Zn2Rh2LaB (space group P4/mmm, No. 123) / r2SCAN / bulk modulus B0 134 GPa
V2LiO5 (space group Pnma, No. 62) / r²SCAN+U / stiffness coefficient c11 155 GPa / stiffness coefficient c12 57.3 GPa / stiffness coefficient c13 46.9 GPa / stiffness coefficient c22 179 GPa / stiffness coefficient c23 48.2 GPa / stiffness coefficient c33 79.0 GPa
Rh4Ru (space group R-3m, No. 166) / r2SCAN / shear modulus of elasticity 174 GPa / elastic modulus (E) 436 GPa / ν 0.25 / ρ 12.5 g/cc / incompressibility K 293 GPa / elastic anisotropy (universal index) 0.30
AuRhMg (space group Cm, No. 8) / r2SCAN / Rh 4d partial density of states at the Fermi level per eV per Rh atom 1.05 / Au 5d partial density of states at the Fermi level per eV per Au atom 0.14
LiKSeCl6 (space group P312, No. 149) / r²SCAN+rVV10 / basal-plane hole effective mass 19 m_e / hole effective mass along [001] 24 m_e
C4H7CdIN2OS2 (space group P2_1/c, No. 14) / r²SCAN+rVV10 / mean Bader basin volume V_Bader of Cd 17.4 Å3 / mean Bader basin volume V_Bader of C 8.8 Å3 / mean Bader basin volume V_Bader of O 13.7 Å3 / mean Bader basin volume V_Bader of N 18.4 Å3 / mean Bader basin volume V_Bader of H 5.7 Å3 / mean Bader basin volume V_Bader of S 28.1 Å3
C2H4F2O6Pb2S2 (space group C2/c, No. 15) / r²SCAN+rVV10 / incompressibility K 45.4 GPa
La3Sb2Te (space group P-3m1, No. 164) / r²SCAN+rVV10 / ωp 3.34 eV / r.m.s. Fermi speed 6.45 ×10⁵ m/s / resistivity–mean free path product (ρλ) 29.1 ×10⁻¹⁶ Ω m² / ωp,min 3.09 eV / largest intraband plasma frequency 3.45 eV / ρλ product along the best axis 27.4 ×10⁻¹⁶ Ω m²
IrRb3O6 (space group P4/mnc, No. 128) / r2SCAN / total magnetic moment per atom 0.00 μ_B/atom
C14H20ClN (space group P2_1, No. 4) / r²SCAN+rVV10 / conduction-band effective mass 5.80 m_e
RuSc6Sb2 (space group P-62m, No. 189) / r2SCAN / total DOS at the Fermi energy calculated with SOC 0.79 per eV per atom
Hf4S (space group P2/c, No. 13) / r2SCAN / CIELAB lightness L* 78 / a* -2 / CIE 1976 b* coordinate 4 / CIELAB chroma 5
Pd6RhV2 (space group C2/m, No. 12) / r2SCAN / average volume per atom 14.4 Å³ per atom
Fe2CoCsCl8 (space group P-1, No. 2) / r2SCAN / average spin moment per Co atom including induced moments 2.86 μB / average spin moment per Fe atom including induced moments 4.42 μB
Cu4SrSbP2 (space group P4/mmm, No. 123) / r2SCAN / mean Bader basin volume V_Bader of Sr 18.0 Å3 / mean Bader basin volume V_Bader of Cu 13.8 Å3 / mean Bader basin volume V_Bader of Sb 25.0 Å3 / mean Bader basin volume V_Bader of P 22.0 Å3
NaHoPd6O8 (space group Pm-3) / r2SCAN / average volume per atom 11.9 Å³ per atom
InBO3 (space group Pnma) / r2SCAN / energy separation between the two highest valence bands 0.00 eV
Mo5VB4 (space group P4/m, No. 83) / r2SCAN / V 3d partial density of states at the Fermi level per eV per V atom 0.91 / Mo 4d partial density of states at the Fermi level per eV per Mo atom 0.61 / B 2p partial density of states at the Fermi level per eV per B atom 0.084
CoMgLa2O6 (space group R-3, No. 148) / r²SCAN+U / stiffness coefficient c11 253 GPa / stiffness coefficient c12 127 GPa / stiffness coefficient c13 110 GPa / stiffness coefficient c33 297 GPa / stiffness coefficient c44 76.3 GPa / stiffness coefficient c14 10.0 GPa
Co4Fe3Ge (space group P4/mmm, No. 123) / r2SCAN / total magnetic moment per atom 1.97 μ_B/atom
SnSrBa2O (space group Imma, No. 74) / r²SCAN+rVV10 / CIELAB lightness L* 67 / a* 0.00 / CIE 1976 b* coordinate -1 / CIELAB chroma 1
AuSrGe3 (space group I4mm, No. 107) / r2SCAN / average volume per atom 21.7 Å³ per atom
GaNi6Ta (space group P-6m2, No. 187) / r2SCAN / Im ε_inter at ħω = 3 eV 19 / Im ε_inter at ħω = 5 eV 9.6
AlMnSr2O6 (space group Fm-3m, No. 225) / r²SCAN+U / Im ε_inter at ħω = 0.5 eV 10 / Im ε_inter at ħω = 0.75 eV 2.1 / Im ε_inter at ħω = 1 eV 0.65 / Im ε_inter at ħω = 1.25 eV 0.23 / Im ε_inter at ħω = 1.5 eV 0.11 / Im ε_inter at ħω = 2 eV 0.08
BaPdIO6 (space group C2) / r2SCAN / hole effective mass along [010] 12 m_e / hole eff. mass (20° from a) 15 m_e
V4SrBaN8 (space group P-31m, No. 162) / r2SCAN / energy separation between the two highest valence bands 0.29 eV
Ca3PdSn3Bi2 (space group P-62m) / r²SCAN+rVV10 / formation energy -0.68 eV atom⁻¹
Ti4FeIr (space group P4/mmm) / r2SCAN / CIELAB lightness L* 81 / a* -1 / CIE 1976 b* coordinate 3 / CIELAB chroma 3
InPt2Y (space group Amm2, No. 38) / r2SCAN / reflectivity for light of wavelength 450 nm 51 % / reflectivity for light of wavelength 550 nm 53 % / reflectivity for light of wavelength 633 nm 60 % / reflectivity for light of wavelength 650 nm 61 %
GeTaP3O12 (space group R3c, No. 161) / r2SCAN / average volume per atom 13.2 Å³ per atom
Cu4PdSc (space group F-43m, No. 216) / r2SCAN / CIELAB lightness L* 78 / a* 2 / CIE 1976 b* coordinate -4 / CIELAB chroma 4
MnBi2Na3Se6 (space group P-1, No. 2) / r²SCAN+rVV10 / m*_DOS (electrons) 1.2 m_e / 300 K effective density of conduction-band states NC 3.3e+19 cm^-3 / energy offset of the next same-spin conduction band 1.88 eV / separation between Ec↑ and Ec↓ 1.62 eV / mh* 0.96 m_e / density-of-states mass md* for holes 1.2 m_e